At the DFT-PBEsol level, KRb3Pt2H4 (P-4m2) shows a calculated bandgap energy of 1.78 eV.